formula  symmetry  system  theory  remark  result
F⁺ fragment ion production via e⁻ + SiFCl → SiCl + F⁺ + 2e⁻ in the gas phase  -  -  PBE0-D3(BJ)//ωB97X-D3(BJ)  not checked against measurements  thermodynamic energy threshold E_thr at 0 K 23.56 eV
SiO2 on (111)-oriented Si  -  Si atom (bonded to 3 Si at 2.36 to 2.37 Å; 0.0 Å from the defect's centre; 0.4 Å into the Si from the interface) at a Si dangling bond (backed by three Si, a centre of the Pb family) (charge -1; 0.4 Å into the Si from the interface) in a stack  PBEsol ΔSCF on HSE06 geometries  atoms' shifts narrowly missed their lab check; one small model of the interface; the frozen core made Si's shifts 12% too large in test molecules  Si 2p core-level shift relative to the mean binding energy inside defect-free Si -1.29 eV; Si 2p core-level shift in the initial-state approximation, relative to the average for atoms inside the silicon in the absence of the defect -1.32 eV; total minus initial-state Si 2p binding energy shift, both relative to the interior average of the defect-free Si 0.03 eV
AlRu  Pm-3m  freestanding nanowire (growth direction [100], diameter 1.17 nm), 24 atoms/cell, cell formula Al12Ru12, 300 K, I ∥ wire axis  RPBE on rescaled r2SCAN geometries  not checked against measurements; functionals differ widely on its moments  ballistic conductance at E − EF = -0.2 eV 16.0 G₀; ballistic conductance at E − EF = -0.1 eV 15.4 G₀; ballistic conductance at E − EF = +0.1 eV 13.2 G₀; ballistic conductance at E − EF = +0.2 eV 11.4 G₀
the gas-phase dissociation Te(CF3)2⁻ → Te(CF3) + CF3⁻  -  -  ωB97M-V//ωB97X-D3(BJ)  not checked against measurements  dissociation energy D_0 1.56 eV
H-terminated Si(100)-(2×1), one H per surface dimer atom  -  SiH3(NSi2H6) adsorbed, 1.18 nm² surface unit cell  r2SCAN+rVV10  not checked against measurements  ΔE_ads for the molecularly adsorbed state (negative = stable) -0.42 eV
nitrogen substituting for oxygen in amorphous indium gallium zinc oxide (In:Ga:Zn = 1:4:1)  -  O site originally coordinated by three Ga atoms at 1.88, 1.89 and 2.00 Å  HSE06 (relaxed in HSE06)  a learned potential made the glass; not checked against measurements, and a related check on crystals missed; one site in one model; may include the glass's own relaxation; includes a lasting rearrangement of the glass  correlation energy U -0.30 eV
Al3Ru2  I4/mmm  Ru-rich by 0.2 at.%  r2SCAN + transition-state theory with r2SCAN vibrations  this method missed its lab check on diffusion in compounds; uses lower magnetic states in which it wasn't relaxed; a lower path may exist  Ea of Al net-transport diffusivity (not tracer) at 300 °C, ⊥ c 2.42 eV; base-10 logarithm of the in-plane (basal) diffusion coefficient of Al for net transport rather than tracer motion, in cm²/s, at 100 °C -35.2; base-10 logarithm of the in-plane (basal) diffusion coefficient of Al for net transport rather than tracer motion, in cm²/s, at 300 °C -23.9; base-10 logarithm of the in-plane (basal) diffusion coefficient of Al for net transport rather than tracer motion, in cm²/s, at 400 °C -20.7; frequency factor D0 for net aluminum transport perpendicular to the c axis (not tracer diffusion) 0.002 cm²/s; Va of basal-plane D_Al (net-transport diffusivity, not tracer) 0.47 atomic volumes
underdense amorphous InGaZnO4 of density 5.53 g/cm³  -  O atom (bonded to 1 In and 2 Ga at 1.83 to 2.14 Å), quenched structure 6, no defects  LAK on r2SCAN geometries  such values missed their lab check; a learned potential made the glass  ¹⁷O QCC (C_Q) 4.74 MHz
excess Ge atom in non-crystalline Ti42C17N41  -  relaxation started from the biggest holes in the network, averaged over sites  RPBE on r2SCAN geometries  the same calculation in r2SCAN missed its lab check; a learned potential made the glass; single hops understate the barrier to diffusion  minimum single-hop barrier 0.97 eV; saddle-point solution energy of the lowest-barrier hop vs. bulk Ge 2.46 eV
Si44N62H26 model of a-SiN:H with 20% hydrogen content  -  reaction Si-H + H2S → Si-SH + H2 of one molecule with one Si-H bond, at one 1.48 Å Si–H bond selected for a low transition-state energy, attacked Si coordinated by 1 H and 3 N, leaving H by 1 Si  r2SCAN on r2SCAN+rVV10 geometries  not checked against measurements; the glass is a bond-switching model  encounter complex energy relative to the infinitely separated molecule and glass -0.47 eV
a-SiO2 with OSi(CH3)3 and OH surface densities of 2.1 and 2.1 nm⁻²  -  band of the rock of CH3 bonded to Si (mixed with the bend of OH bonded to Si; antisymmetric Si-C stretch of CH3 bonded to Si; the highest in wavenumber of 3 such; 11 modes per cell), 1.5 nm² supercell  rev-vdW-DF2  not checked against measurements; one small patch, and a learned potential made the glass  IR intensity per cell with the field normal to the surface 190 km/mol
reactant complex of the gas-phase protolysis ScCp3 + HCOOH → Sc(HCOO)Cp2 + CpH  -  multiplicity: singlet  PW6B95-D3(BJ)//ωB97X-D3(BJ)  not checked against measurements  ΔH(298 K) relative to separated reactants -46.2 kJ mol⁻¹
P21/c monoclinic phase of Hf0.5Zr0.5O2 with Ba dopants at 3.12% of cation sites and charge-neutralizing O vacancies at 1.56% of sites  -  σ = 0, single SQS configuration, Zr16Hf15BaO63  LDA  not checked against measurements  min(apc, bpc, cpc) 5.066 Å; second-longest pseudocubic lattice parameter 5.187 Å; longest pseudocubic axis 5.233 Å
polar orthorhombic (Pca21) HfO2 with Er on 6.25% of the cation sites and compensating vacancies on 1.56% of the O sites  -  σ = 0, single SQS configuration, Hf30Er2O63  r2SCAN+rVV10  not checked against measurements  unit-cell parameter a 5.244 Å; lattice constant b 5.032 Å; unit-cell dimension along the c axis 5.071 Å
a-SiOC (9 at.% C, H-free, Si42C10O64 supercell)  -  reaction Si-O + HCl → Si-Cl + H-O of one molecule with one Si-O bond, one typical bond, r = 1.63 Å, θ(Si–O–Si) = 134°, nearest neighbors of attacked Si: 4 O, of leaving O: 2 Si  r2SCAN+rVV10  this method missed its lab check on reaction energies; the glass is a bond-switching model; the attacked bond doesn't fully break  energy change on reaction, starting from the free gas and the gas-free glass (negative when favoured) 1.02 eV
reaction Ru(acac)2(CO)2(g) + 1/3 Si3H8(g) → RuSi(s) + 2 CH3CHO(g) + 2 C2H4(g) + 4 CO(g) + 1/3 H2(g)  -  acac: acetylacetonate  optB88-vdW//rev-vdW-DF2  this method missed its lab check, putting depositions too far uphill  electronic reaction energy ΔEr 5.14 eV; reaction free energy at 200 °C with each gas at 1 bar -0.53 eV; reaction free energy at 300 °C with each gas at 1 bar -1.61 eV; reaction free energy at 400 °C with each gas at 1 bar -2.68 eV